Crystal  Space group  System  experimental value  Theory  Result
CuBe18BSe20  P2  -  -  Boltzmann equation in r2SCAN  lattice thermal conductivity anisotropy ratio κ_max/κ_min at 300 K (BTE, r2SCAN) 2.07; lattice contribution to the thermal conductivity along the least conducting axis at 300 K, calculated by solving the BTE with the r²SCAN functional 16.14 W m⁻¹ K⁻¹; mean relative phonon linewidth at 300 K (BTE, r2SCAN) 0.36 %; directionally averaged lattice contribution to the thermal conductivity at 300 K (DFT, r2SCAN) 26.8 W m⁻¹ K⁻¹
Li5Al10Nb3V2N20  P21/m  -  -  DFT-r2SCAN  ΔHf -1.27 eV atom⁻¹
ZrNb3V7Mo intermetallic  R3m  -  -  DFT-r2SCAN  magnetic moment per atom 0.06 Bohr magnetons per atom
In3GeO6  Cmc21  -  -  DFT-r2SCAN  mean atomic volume 12.9 Å³/atom
rutile-type ZrO2  -  -  ZrO2 (phase not stated): density 6.1 g/cm³ (ceramic, hot isostatically pressed), cohesive energy 7.7 eV per atom (heat of atomization, solid oxide)  r2SCAN+rVV10  D_calc 5.33 g cm⁻³; decomposition energy (negative if stable) 74 meV atom⁻¹; E_coh per atom 7.62 eV atom⁻¹
magnesium zinc oxide (MgZn4O5)  P3m1  temperature: 300  -  Boltzmann equation in PET-MAD, on a structure that the potential relaxed and DFT didn't  average phonon thermal conductivity at 300 K from Boltzmann transport with an ML potential 26.91 W m⁻¹ K⁻¹; largest eigenvalue of the κl tensor at 300 K (MLIP + BTE) 30.89 W m⁻¹ K⁻¹; κL along the lowest-κ direction at 300 K (MLIP, BTE) 18.96 W m⁻¹ K⁻¹; max-to-min anisotropy ratio of the phonon thermal conductivity at 300 K from BTE calculations with a machine-learned force field 1.63; κL,avg (300 K, isotopically pure, BTE, MLIP) 30.33 W m⁻¹ K⁻¹; mean ratio of phonon linewidth to phonon frequency at 300 K from the Boltzmann equation with MLIP force constants 0.64 %
indium aluminum sulfide (InAlS2)  I4/mcm  -  -  TASK  calculated TASK band gap indirectness (E_dir − Eg) 0.29 eV
α-HgI2  -  carriers: both  HgI2 (phase not stated): electron mass 0.39 m_e (along c, polaron mass, at 5 K or lower, cyclotron resonance)  HSE06 with spin-orbit coupling where it matters  electron band mass 0.23 m_e